YNiP (space group P6_3/mmc), cobalt-on-nickel substitution, 1 out of 12 by HSE06 => substitution energy E_sub 1.29 eV